Calculated properties

- amorphous In-Ga-Zn-O (In:Ga:Zn = 5:1:6), random atom, defects: none: r2SCAN ΔSCF (remark: not checked against measurements; a learned potential made the glass) O 1s XPS binding energy shift from the oxygen average of the defect-free film, mean of the 10 sites coordinated to 3 In and 1 Zn -0.14 eV, mean O 1s core-level binding-energy shift over the 3 sites bonded to 4 In (relative to the O mean in the defect-free film) 0.05 eV, mean shift in O 1s core-electron binding energy (ΔCEBE) across the 5 sites whose first coordination shell is 1 In, 1 Ga and 2 Zn, measured from the O average in the defect-free film 0.27 eV, O 1s XPS binding energy shift from the oxygen average of the defect-free film, mean of the 3 sites coordinated to 1 In and 2 Zn -0.43 eV, O 1s XPS binding energy shift from the oxygen average of the defect-free film, mean of the 7 sites coordinated to 1 In and 3 Zn 0.11 eV, mean O 1s core-level binding-energy shift over the 3 sites bonded to 4 Zn (relative to the O mean in the defect-free film) -0.13 eV
- wurtzite GaN with Be on 16.7% of the cation sites and Ge on 16.7% of the cation sites, stress-free, one quasi-random Ga32Be8Ge8N48 cell: DFT (PBEsol) (remark: not checked against measurements) c-axis longitudinal speed of sound under open-circuit conditions 8.20 km/s
- Hf in P6₃/mmc, La impurity: RPBE on r2SCAN geometries (remark: the same calculation in r2SCAN missed its lab check on differences between solutes) activation energy for vacancy-mediated diffusion at equilibrium, referenced to the most stable site 2.89 eV
- α-Al2O3 in R-3c, Ca on Al's site, charge +2, spin 3/2, about C3 symmetry, nucleus: Al with 6 O at 1.82 to 1.99 Å, 3.25 Å from the atom with the most spin, mean of 3 alike: DD-PBE0 on HSE06 geometries (remark: the ground state is unsure; the isotropic part lacks core polarization) ²⁷Al isotropic hyperfine coupling constant -4.00 MHz, ²⁷Al dipolar hyperfine coupling b (A∥ = a_iso + 2b) 0.27 MHz
- the reaction SiCl4* → SiCl3* + Cl* on Si-terminated PtSi(011) (axes b < a < c) precovered with 3.8 PF3 per nm², 1.58 nm² cell: rev-vdW-DF2 (remark: this method missed its lab check on clean surfaces' barriers; the layer has a lower arrangement that the search missed; the barrier may be too high, as the path starts above the reactants' lowest state; the surface itself rearranges; the layer rearranges into a higher form than its reference, and a lower one may exist; it binds differently on the clean surface) transition-state energy relative to that on the clean surface, both referenced to the gas phase 0.73 eV
- the gas-phase protolysis WOF4 + HBr → WOBrF3 + HF: CCSD(T)//ωB97X-D3(BJ) (remark: the same calculation in ωB97M-V missed its lab check on transition metals' reaction enthalpies) enthalpy change of the reaction at 298 K 24.1 kJ/mol
- hydroxylated hexagonal La2O3(0001), with 10.0 OH per nm², surface O atom (bonded to 2 H and 2 La; donating 2 H bonds to O; 0.2 Å above the adsorbate-free surface's top heavy atom) beside reacted SiH2I2 (split into H2ISi (on O) and I (on La)), coverage 0.83 per nm²: r2SCAN ΔSCF on r2SCAN+rVV10 geometries (remark: its lab check passed, but had no case like this; one of several forms of this termination; the surface is metastable, as it has a lower form; other products may be lower; a little less sure, as it converged slowly) O 1s binding energy (referenced to the vacuum level of the adsorbate-free surface, calibrated to one measured line) 536.15 eV
- HfN in Fm3̄m, isolated 0.23 nm thick (100) slab, 1 monolayer, 300 K, transport along [001]: PBEsol + non-self-consistent spin-orbit coupling on rescaled r2SCAN geometries (remark: not checked against measurements; functionals differ widely on its moments) width-normalized ballistic conductance at ΔEF = -0.2 eV 2.98 G₀/nm, width-normalized ballistic conductance at ΔEF = -0.1 eV 3.48 G₀/nm, width-normalized ballistic conductance at ΔEF = +0.1 eV 4.63 G₀/nm, width-normalized ballistic conductance at ΔEF = +0.2 eV 5.07 G₀/nm
- isolated Au adatom on Mo(100): DFT (PBEsol) (remark: the same calculation in r2SCAN+rVV10 missed its lab check on metal adatoms) adatom binding energy relative to the free atom (negative = bound) -4.444 eV
- pristine MgO(100), ordered monolayer of the carboxylic acid C5H10O2 (R-COOH → RCOO* + H*, R = butyl, H* on a surface anion), coverage 3.79 molecules nm⁻², 1 per surface cell: rev-vdW-DF2 (remark: this kind of calculation missed its lab check; such changes were mostly too negative) Φ_coated − Φ_uncoated (step in E_vac at zero band bending) 0.88 eV
- OH-terminated α-cristobalite SiO₂(101) with 4.9 single Si-OH groups per nm², gain peak (mostly the O-H stretch of OH bonded to Si) in the infrared difference spectrum (after less before, reacting groups only, field normal to the surface, 20 cm-1 line width) of the step O-Hf(C5H5)2Cl* + H2O → O-Hf(C5H5)2(OH)* + HCl (earlier: HfCp2Cl2 binds at O-H and loses Cl as HCl), cell area 1.6 nm²: r2SCAN+rVV10 (remark: not checked against measurements; the product may have lower forms) IR intensity gain per cell, expressed as a single line of equal peak height 38 km/mol
- LaF3(0001), ligand transfer F* + NbCl5 → Cl* + NbFCl4, which hands Cl to a top La atom (originally bonded to 9 F), 1.33 nm² cell: r2SCAN+rVV10 Bader charge on the reacting F atom in the transition state -0.75 e, Bader charge on the reacting Nb atom in the transition state 2.58 e, Bader charge on the reacting Cl atom in the transition state -0.71 e